Calculated properties

Compound; Space group; Case; Functional; Remark; Result
a-SiO2 (4.1 OH/nm²); -; "reaction O-[C3H9Si]* + Zr(NMe2)4 → O-Zr(NMe2)3* + [C3H9Si]NMe2 (Zr(NMe2)4 = tetrakis(dimethylamido)zirconium) at a full inhibitor layer of (dimethylamino)trimethylsilane (bound by SiMe3(NMe2) + H* → SiC3H9* + C2H7N; 2.8 per nm²), A = 1.45 nm² per cell"; r2SCAN+rVV10; "one patch of a glass that a learned potential made; the slab has a lower form"; "interatomic distance between the reacting silicon and nitrogen atoms at the transition state 2.45 Å; interatomic distance between the reacting zirconium and oxygen atoms at the transition state 3.84 Å; interatomic distance between the reacting silicon and oxygen atoms at the transition state 1.76 Å; interatomic distance between the reacting zirconium and nitrogen atoms at the transition state 2.20 Å"
Ir(Me-amd)(CO) adsorbed on Al/Ir-terminated IrAl(110); -; Me-amd: N,N'-dimethylacetamidinate; rev-vdW-DF2; -; "adsorbate net charge from Bader charge analysis -1.18 e; work function shift on adsorption at 1 adsorbate per 1.02 nm² -1.08 eV; harmonic ν_max of the adsorbate 3075 cm⁻¹"
Al(N(CH3)2)2* + TiCl4* → Al(N(CH3)2)2Cl* + TiCl3* on the Al-terminated γ-TiAl(110) surface; -; -; harmonic transition-state theory on RPBE//rev-vdW-DF2; "may include the slab's own magnetism; the program warned about an electronic state; close to its periodic image, so may depend on the cell's size; a lower minimum lies just before the saddle"; "log10 of the forward rate constant in s⁻¹ at 200 °C, per site at unit coverages 7.1; log10 of the forward rate constant in s⁻¹ at 300 °C, per site at unit coverages 8.1; log10 of the forward rate constant in s⁻¹ at 400 °C, per site at unit coverages 8.9"
amorphous Ta2O5 with 4.7 OH per nm²; -; reaction O-H* + MoOF4 → O-MoOF3* + HF, 1.27 nm² cell, gas at 10 Pa; transition-state theory on ωB97M-V//r2SCAN+rVV10; "not checked against measurements; one patch of a glass that a learned potential made; the slab has a lower form; with estimated vibrations"; "Arrhenius desorption energy E_des of the gaseous product, T = 250 °C 0.57 eV; lg(k_des/s⁻¹) for gaseous product desorption, T = 250 °C 11.9"
Mo-doped polar orthorhombic (Pca2_1) Hf0.5Zr0.5O2 with Mo on 12.5% of the cation sites and compensating vacancies on 6.25% of the cation sites; -; unstressed, one Zr14Hf12Mo4O64 SQS, uniform polarization inversion, SA-type oxygen displacement across the cation planes, Pbcm structure on the path; LDA; not checked against measurements; "transition-state energy for polarization switching, relative to the initial polar state 156.5 meV per formula unit; end-point energy difference of the switching path (final minus initial) at fixed dopant arrangement -5.5 meV per formula unit; spontaneous polarization Ps (half the switched charge along c) 73.0 μC/cm²"
polar Pca2_1 ZrO2(001) slab between the (110) faces of two tantalum electrodes shorted together; -; 8-cation-plane slab, tantalum in the bcc structure strained in plane to fit the ferroelectric, abrupt interfaces, no domain walls, polarization taken relative to the cubic CaF2-type phase; PBEsol with a finer k-mesh on r2SCAN+rVV10 geometries; "the same calculation in r2SCAN+rVV10 missed its lab check; includes any change in the interface's bonding"; ΔφBn on switching P from pointing toward the electrode to pointing away from it -0.16 eV
α-Al2O3; R-3c; helium hopping between interstitial positions, path: the lowest for long-range travel, charge 0; r2SCAN; not checked against measurements; "diffusion barrier 2.34 eV; pressure derivative of the migration barrier, dE_m/dP 2.6 Å³; strain derivative of the migration barrier for biaxial strain in the (001) plane (tensile positive) -155 meV/%; smallest signed change in migration barrier per unit tensile strain over all orientations, uniaxial stress along [100] -93 meV/%; largest (most positive) strain coefficient of the migration energy among orientations, under uniaxial tension along [100] -36 meV/%"
CH3C(CH3)OH(ads) → CH3C(CH2)OH(ads) + H(ads) on the Ni(111) surface; -; -; optB88-vdW//rev-vdW-DF2; not checked against measurements; ΔE_rxn (species adsorbed separately) -0.24 eV
aqueous conversion of [SrCl(OH)(H2O)5] (pentagonal bipyramidal, singlet) to [SrCl(OH)(H2O)4] (octahedral, singlet); -; H₂O(l) used to balance the equation; ωB97M-V/SMD//B3LYP-D4 with 12 explicit outer waters and a learned potential's vibrations; "not checked against measurements; unsure by about 10 kJ/mol"; standard Gibbs energy change (ΔG°, 25 °C) 7.0 kJ mol⁻¹
amorphous InGaZnO4 of low density (4.75 g/cm³); -; "O atom (neighbours Zn at 1.89 Å (which has 3 O), In at 2.10 Å (4 O), In at 2.13 Å (5 O); 2.67 Å from the defect) at an O vacancy holding two H (charge +1; as H2; the missing O was bonded to 2 In, 1 Ga and 1 Zn; nearest metals Zn at 2.2 Å, Ga at 2.3 Å, In at 2.6 Å, In at 2.6 Å and Ga at 3.2 Å)"; LAK on r2SCAN geometries; "a learned potential made the glass; this form is never the stable one in HSE06"; "s contribution to the local spin moment in the PAW sphere 0.007 electrons; np↑ − np↓ within the atomic PAW sphere 0.058 electrons"
freestanding (111)-oriented monoclinic HfO2 (P21/c) thin film with a thickness of 5 cation layers; -; 1 NH3 adsorbed on each surface per 49 Å² cell; one-shot HSE06 on r2SCAN+rVV10 orbitals and geometries; "not checked against measurements; sensitive to the arrangement of H; the k-mesh can miss a band edge"; "ionisation potential averaged over the two faces 6.80 eV; average electron affinity (EA) of the top and bottom surfaces 0.94 eV; computed energy band gap (counting any surface states) 5.86 eV"
amorphous In-Zn oxide (In:Zn = 1:1); -; Zn atom (bonded to 4 O at 1.99 to 2.05 Å), defect-free, quenched sample 3; r2SCAN; "such values missed their lab check; a learned potential made the glass; the sign means little, as η is near 1"; "⁶⁷Zn quadrupole coupling C_Q (eQV_zz/h) 21.0 MHz; quadrupolar asymmetry parameter ηQ 0.93"
monolayer MoS2 on a polar monolayer of CuGaP2Se6; -; 2×2 on 1×1 cells, the polar layer strained to fit, the polar layer's dipole towards MoS2, which lies on its side with the Cu; optB86b-vdW; not checked against measurements; "Eb 21.95 meV Å⁻²; interlayer distance between facing atomic planes 3.290 Å; electrostatic potential jump across the slab, top minus bottom vacuum 0.176 V"
polar orthorhombic (Pca21) Hf0.5Zr0.5O2; -; (011) film at 0% biaxial strain, one quasi-random Hf16Zr16O64 cell, single domain, axis 1 the long one and 3 along the polarization as counted from fluorite; LDA; not checked against measurements; "stiffness tensor element c44 92 GPa; stiffness tensor element c55 98 GPa; stiffness tensor element c66 138 GPa"
gaseous GeH3I; -; name: iodogermane; CCSD(T)//ωB97X-D3(BJ); -; vertical ionization energy 9.55 eV
the gas-phase reaction NH3 + Si(OCH3)(OSiH3)3 → Si(OH)(OSiH3)3 + CH3NH2; -; "second reactant: a molecular model of a methoxy group; surface modeled: silica"; transition-state theory with Eckart tunneling on PW6B95-D3(BJ)//ωB97X-D3(BJ); not checked against measurements; "common logarithm of the high-pressure limiting rate coefficient in cm³ molecule⁻¹ s⁻¹ at 100 °C -54.4; common logarithm of the high-pressure limiting rate coefficient in cm³ molecule⁻¹ s⁻¹ at 200 °C -45.8; common logarithm of the high-pressure limiting rate coefficient in cm³ molecule⁻¹ s⁻¹ at 300 °C -40.2; common logarithm of the high-pressure limiting rate coefficient in cm³ molecule⁻¹ s⁻¹ at 400 °C -36.2"
otherwise clean GaAs(110) surface; -; "reaction C2H5* → H* + C2H4(g) (β-hydride elimination; the group's β H atom goes to a surface As atom that is bonded to its site) at two bonded surface atoms (Ga-C2H5 and bare As), A = 1.35 nm² per surface cell"; r2SCAN+rVV10; not checked against measurements; "reaction energy to the separated products 1.53 eV; reaction energy with products still adsorbed 1.00 eV; desorption energy of the gas-phase product 0.53 eV"
interstitial H near the interface of Si3N4 on Si(001); -; 1.3 Å into the amorphous Si3N4 from interface 2, bonded to 1 N at charge +1, bonded to 1 Si at charge -1; HSE06; "one site in one model; the defect moves or rebonds away from this site; this method missed its lab check"; A_iso(29Si) of the atom with the highest spin population, q = 0 -236.3 MHz
gas-phase reaction AlCl2(hfac) → AlCl2 + hfac; -; hfac: hexafluoroacetylacetonato; PBE0-D3(BJ); -; "R(Al-O_LG) in the reactant, LG = leaving group 1.824 Å; total Wiberg-Mayer bond index to the leaving ligand 0.91; atoms-in-molecules (AIM) charge on the leaving ligand in the reactant -0.87 e; De to unrelaxed fragments 610 kJ mol⁻¹"
ordered Hf0.5Zr0.5O2; P-1; point defect As_Zr, ordered alloy; r2SCAN; -; "Bader charge on As for defect charge state q = +1 2.77 e; Bader charge on As for defect charge state q = -1 1.86 e"
amorphous HfSiO4; -; reaction Hf-O + H2O → Hf-OH + H-O of one molecule with one Hf-O bond, at one 2.07 Å bond picked as typical, with the attacked Hf bonded to 6 O, and the leaving O to 3 Hf at angles of 98° and 138° to the bond; r2SCAN+rVV10; "a learned potential made the glass; other bonds change too"; ZPE correction to the energy of the unreacted molecule next to the bond (relative to the free gas and bare glass) 0.12 eV
clean Ru(0001) surface; -; "C atom (bonded to H and 2 C; one of 2 alike) of intact adsorbed PhSH, θ = 0.99 nm⁻²"; RPBE ΔSCF on r2SCAN+rVV10 geometries; "not checked against measurements; at best metastable, as a reacted form is lower"; core-level C 1s binding-energy shift (relative to C bonded to H and 2 C in gaseous PhSH, 1.39 and 1.39 Å from its heavy neighbours, after adding the adsorbate-free surface's work function) -0.62 eV
CHCHC(ads) → CCHC(ads) + H(ads) on TiSi(210) (Si termination, b < c < a setting); -; -; optB88-vdW//rev-vdW-DF2; not checked against measurements; ΔE_rxn (species adsorbed separately) 0.53 eV
single Cu adatom on the Ta(110) surface alloy with 25 at.% Ti in the outermost layer; -; -; PBEsol; "not checked against measurements; the added element's arrangement is assumed"; hopping barrier along the easiest diffusion direction 0.359 eV
organosilicate glass (SiCOH) with one methyl group to each Si (modelled as Si22C22O33H66); -; reaction Si-CH3 + H2O → Si-OH + CH4 of one molecule with one Si-CH3 bond, at one 1.85 Å bond picked for a low transition state, with the attacked Si bonded to 2 O and 2 C, and the leaving C to 3 H and 1 Si at angles of 111°, 111° and 113° to the bond, at the transition state; r2SCAN+rVV10; the glass is a bond-switching model; "imaginary-mode wavenumber with the rest of the host held rigid 951 cm⁻¹; Si···C separation of the attacked centre and the leaving atom 2.17 Å; distance between the attacked Si and the O of the molecule 1.89 Å; r(O_mol···H_transferred) 1.31 Å; C···H distance (leaving atom to transferred atom) 1.29 Å"
polar orthorhombic (Pca21) ZrO2 with Sn on 18.8% of the cation sites; -; stress-free, one quasi-random Zr26Sn6O64 cell, uniform polarization reversal through the tetragonal structure; LDA; not checked against measurements; "transition-state energy for polarization switching, relative to the initial polar state 30.3 meV per formula unit; end-point energy difference of the switching path (final minus initial) at fixed dopant arrangement 1.3 meV per formula unit; spontaneous polarization Ps (half the switched charge along c) 50.9 μC/cm²"
dissociative (e,2e) reaction of gas-phase TaO(NH2)3 leading to neutral Ta(NH2)3 and the O⁺ ion; -; -; PBE0-D3(BJ)//ωB97X-D3(BJ); not checked against measurements; reaction threshold energy from thermochemistry at 0 K 22.16 eV
4-atom Rh cluster on the Rh(111) surface; -; lowest-energy structure lying parallel to the surface; PBEsol; its magnetic state differs between methods; "shortest Rh-Rh bond length in the cluster 2.57 Å; nearest-neighbor distance to a surface Rh atom 2.52 Å; Bader net charge on the supported cluster (positive = electron-deficient) -0.02 e; total Hirshfeld spin moment of the cluster 0.0 μB; adhesion energy from a single-point free-cluster reference at the supported geometry (positive if bound) 11.58 eV"
D022 Al3Ti; -; -; r2SCAN+rVV10//rev-vdW-DF2; -; ΔfH at T = 298 K within the harmonic approximation -0.437 eV atom⁻¹
hydroxylated m-ZrO2(-111) surface (4.5 bridging OH/nm²); -; "tricarbonyl(trimethylenemethane)ruthenium adsorbed on a full inhibitor layer of butanal (bound by butanal + H* → C4H9O*; 3.0 per nm²), less one molecule per cell,, supercell area 1.33 nm², p_gas = 10 Pa"; transition-state theory on optB88-vdW//r2SCAN+rVV10; "not checked against measurements; with estimated vibrations"; log10 θeq of the intact molecule at 250 °C, neglecting reactions -3.8
Zr(NEtMe)4 adsorbed on bare MgO(100); -; coverage 0.71 per nm², intact; HSE06-D3//r2SCAN+rVV10; not checked against measurements; electronic adsorption energy ΔE_ads, exothermic negative -2.39 eV
pseudomorphic Pt on Zn(0001); -; 1 monolayer; r2SCAN+rVV10; -; "electron work function 5.43 eV; d_min between first-ML atoms and substrate Zn 2.67 Å; Bader charge per atom in the first layer -0.27 e; magnitude of the topmost atomic layer's Hirshfeld magnetic moment per atom (spin only) 0.00 μB; surface-layer d-band centre with respect to the Fermi level -3.07 eV"